Simulation summary

formula  symmetry  system  functional  result
monoclinic MnO4  P2/m  spins antiparallel between neighbouring (100) planes  r²SCAN+D3(BJ)  density of states within about 0.4 eV of the Fermi level 0.311 states/eV per atom; largest spin moment on one atom 2.413 μB
monoclinic Co2Ag2CuNi  C2/m  -  LDA  density of states within about 0.4 eV of the Fermi level 1.069 states/eV per atom; spin polarisation near the Fermi level -64.65 %; largest spin moment on one atom 1.655 μB